PBEsol ΔSCF on r2SCAN+rVV10 geometries predicts that an N atom (in a molecule with no bond to the surface; bonded to H and 2 C; donating an H bond to O) of intact adsorbed imidazole on amorphous SiO$_2$ bearing 4.1 silicon-bound CH$_3$ groups per square nanometer (surface coverage 0.69 nm⁻²) (remark: not checked against measurements; one small patch, and a learned potential made the glass) has a core-level N 1s binding-energy shift (relative to N bonded to H and 2 C in gaseous imidazole) of -1.70 eV. HSE06 ΔSCF on r2SCAN geometries gives F on O's site next to interstitial N in monoclinic HfO2 in P21/c (charge 0, on the O site with 3 Hf at 2.04 to 2.14 Å, atom: N with 1 O at 1.51 Å and 3 Hf at 2.10 to 2.15 Å, part of the defect) (remark: such values missed their lab check) a core-level N 1s binding-energy shift (relative to N on O's site at charge -1) of 2.32 eV. HSE06 ΔSCF on r2SCAN geometries gives the F-H pair (F$_{\mathrm{N}}$–H$_{\mathrm{i}}$) in wurtzite GaN (charge +1, atom: N with 4 Ga at 1.91 to 1.97 Å, 3.3 Å from the defect) (remark: such values missed their lab check) a core-level N 1s binding-energy shift (relative to the perfect crystal) of 0.66 eV. PBEsol ΔSCF on r2SCAN+rVV10 geometries predicts that an N atom (bonded to 2 C and Ta, and to Zn of the surface) of intact adsorbed Ta(NMe2)5 on clean amorphous InGaZnO$_4$ (surface coverage 0.86 nm⁻²) (remark: not checked against measurements; one small patch, and a learned potential made the glass; partly dissociated, with a bond stretched by over 18%; at best metastable, as a reacted form is lower; a bond of the surface opens) has a core-level N 1s binding-energy shift (relative to N bonded to 2 C and Ta in gaseous Ta(NMe2)5, 1.44, 1.45 and 2.03 Å from its heavy neighbours) of 0.90 eV. PBEsol ΔSCF on r2SCAN+rVV10 geometries predicts that an N atom (in Cl4H5HfN3Ta; bonded to 2 H, Ta and Hf) of the adsorbed product of the step Hf-N-H* + TaCl5 → Hf-N-TaCl4* + HCl (earlier: HfCl4 binds at N-H and loses Cl as HCl, then NH3 replaces the grafted group's Cl with NH2, releasing HCl (three times)) on (0001) face of beta-Si$_3$N$_4$ bearing 6.0 NH$_2$ and 6.0 NH species per square nanometre (surface coverage 0.67 nm⁻²) (remark: not checked against measurements; the product may have lower forms) has a core-level N 1s binding-energy shift (relative to N bonded to 3 H in gaseous NH3) of -3.79 eV. PBEsol ΔSCF on r2SCAN geometries gives an N atom (bonded to 5 Ti at 2.03 to 2.27 Å; 3.1 Å from the defect's centre; in the electrode's outer plane) at interstitial O (1.8 Å into the monoclinic ZrO2(010) from the electrode's outer plane) in a stack of MIM structure with a monoclinic ZrO$_2$(010) dielectric, TiN(001) electrodes and 5.5 × 10¹⁴ cm⁻² of excess O (remark: atoms' shifts narrowly missed their lab check; one small model of the interface; includes a wider rearrangement of the stack) a core-level N 1s binding-energy shift (relative to the same atom without the defect) of -0.17 eV, an initial-state part of the N 1s shift (relative to the same atom without the defect) of -0.21 eV and a final-state (screening) part of the N 1s shift (relative to the same atom without the defect) of 0.04 eV. HSE06 ΔSCF gives an N atom (bonded to 3 Si at 1.70 to 1.72 Å; 2.6 Å from the defect's centre; 2.1 Å into the amorphous Si3N4 from the interface) at interstitial H (charge -1; 1.1 Å into the amorphous Si3N4 from the interface) in a stack of Si$_3$N$_4$ on (001)-oriented Si (remark: atoms' shifts narrowly missed their lab check; one small model of the interface) a core-level N 1s binding-energy shift (relative to the same atom without the defect) of -0.46 eV. PBEsol ΔSCF on r2SCAN+rVV10 geometries predicts that an N atom (in C5H16NSi2; bonded to H and 2 Si, and to Ru of the surface) of reacted SiMe3(NHSiMe3) (split into C5H16NSi2 (on Ru) and CH3 (on Ru)) on uncovered (0001) face of ruthenium (surface coverage 0.99 nm⁻²) (remark: not checked against measurements; other products may be lower) has a core-level N 1s binding-energy shift (relative to N bonded to H and 2 Si in gaseous SiMe3(NHSiMe3), after adding the adsorbate-free surface's work function) of 0.01 eV.